First-principles data

* YPd5Ga7 (space group Imm2): r²SCAN Y 4d projected DOS at the Fermi level (states/eV per Y atom) 0.67, Pd 4d projected DOS at the Fermi level (states/eV per Pd atom) 0.27, Ga 4s projected DOS at the Fermi level (states/eV per Ga atom) 0.043, Ga 4p projected DOS at the Fermi level (states/eV per Ga atom) 0.25
* monoclinic C11H11I2N5O4 (space group C2/c, monoclinic): r²SCAN+rVV10 mean Bader effective charge QB of C 0.85 e, mean Bader effective charge QB of H 0.10 e, mean Bader effective charge QB of O -1.24 e, mean Bader effective charge QB of N -1.30 e, mean Bader effective charge QB of I 0.48 e
* monoclinic ScNaRbF5 (space group C2/c, monoclinic): r²SCAN conduction-band effective mass at 2° from the c axis 1.6 m₀, electron mass in a direction 2° away from the perpendicular to the b–c plane 8.7 m₀, electron effective mass along b 9.3 m₀
* monoclinic C12H10N2O4SZn (space group C2/c, monoclinic): r²SCAN+rVV10 shifted to the HSE06 gap n at 589 nm along the indicatrix axis 43° from the crystallographic c axis 1.72, real part of the refractive index for E ∥ b at 589 nm 2.00, refractive index for 589 nm light polarised at an angle of 38° to the a-axis 2.26
* hexagonal SnInY4C2 (space group P-6m2, hexagonal), 119Sn Mössbauer spectrum: r²SCAN chemical isomer shift of tin relative to SnO2 or CaSnO3 2.29 mm/s, electric quadrupole splitting at the tin nucleus 3.43 mm/s, main component Vzz of the EFG tensor at Sn -41.3 ×10²¹ V/m², electric field gradient asymmetry η at the tin nucleus 0.00
* triclinic C11H14N2OS (space group P-1, triclinic): r²SCAN+rVV10 elastic tensor component C44 10.6 GPa, elastic tensor component C55 6.8 GPa, elastic tensor component C66 4.7 GPa, elastic tensor component C14 1.0 GPa, elastic tensor component C15 3.1 GPa, elastic tensor component C16 -1.0 GPa
* Ti4GeC3 MAX phase: HSE06 calculated VBM–CBM gap 0.0 eV
* Ca2RhZrO6 (space group P21/c): r²SCAN calculated lowest direct bandgap 0.08 eV
* Ca6AgIn2 (space group P42/mnm): r²SCAN absorptive part of the interband relative permittivity at 3 eV 3.2, absorptive part of the interband relative permittivity at 5 eV 3.7
* monoclinic SnIn2Ba (space group P21/m, monoclinic): HSE06 calculated VBM–CBM gap 0.0 eV
* trigonal IrRhMgO6 (space group P-31c, trigonal): r²SCAN calculated VBM–CBM gap 0.0 eV
* tetragonal GaRhNiLaAs (space group P4/nmm, tetragonal): r²SCAN reflectivity (450 nm) 44 %, reflectivity (550 nm) 50 %, reflectivity (633 nm) 51 %, reflectivity (650 nm) 52 %